Simulation summary

We ran r2SCAN+rVV10 on trigonal Ni2ScTe4 (P-3m1) and found that its volume is 22 A^3/atom.
When tetragonal CaFe4Pt2 (P4_2/mnm) is calculated with r²SCAN, the net magnetization is 1.8 μ_B/atom.
When monoclinic MgAlF5 (C2/c) is calculated with evGW0 from r2SCAN, the Eg^dir (evGW₀) is 13.07 eV.
When interstitial N (N_i) in orthorhombic Sc5PdGe2 (Cmcm) is calculated with revTPSS (remark: in a cell of 16 atoms), the binding energy of an extra nitrogen atom to the host lattice is 3.47 eV and the excess volume of the cell with one added N atom over the pristine cell is -4.8 Å³.
When tetragonal Ni6Pt10B (I4/mmm) is calculated with r²SCAN, the formation enthalpy is -0.1 eV per atom.
When orthorhombic ZnSiSe (Pmn2_1) is calculated with r²SCAN, the volumetric mass density is 4.36 g/cm^3, the energy above the lowest-energy combination of other phases is 93 meV/atom and the cohesive energy (E_coh) is 3.36 eV per atom.
When tetragonal Cu5AlS4 (I-4) is calculated with r²SCAN, the net magnetization is 0.0 μ_B/atom.
When orthorhombic Zr2Te5 (Pmma) is calculated with r2SCAN+rVV10, the volumetric mass density is 5.85 g/cm^3, the cohesive energy (E_coh) is 4.33 eV per atom and the density of states at the Fermi energy is 0.042 per eV per atom.
We ran the study of a defect (r2SCAN, along one configuration coordinate) on N on the O site (N_O) in monazite-type yttrium phosphate and found that its Huang-Rhys factor of the defect is 18.1 and its acceptor emission bandwidth at RT is 0.83 eV.
We ran r²SCAN on trigonal CaMgAl4C4 (P-3m1) and found that its bulk elastic modulus is 138 GPa.
We ran HSE on tetragonal Ra2MgH2S2 (P-4m2) and found that its calculated Eg (direct) is 3.71 eV, its calculated electronic band gap Eg with SOC included is 3.49 eV, its volumetric mass density is 5.37 g/cm^3 and its energy above the lowest-energy combination of other phases is 123 meV/atom.
When RbSc4Zr3N8 (C2/m) is calculated with r²SCAN, the net magnetization is 0.0 μ_B/atom.
We ran r²SCAN on orthorhombic SrAgAsS3 (Pmn2_1) and found that its volumetric mass density is 3.99 g/cm^3 and its cohesive energy (E_coh) is 3.67 eV per atom.
When trigonal ScRh3Ge2 (P-3m1) is calculated with r²SCAN, the volume is 15 A^3/atom.
We ran r²SCAN on hexagonal HfTi2SiC2 (P6_3/mmc) and found that its net magnetization is 0.0 μ_B/atom.
We ran HSE on HfNbO3N (P-1) and found that its calculated Eg is 3.2 eV.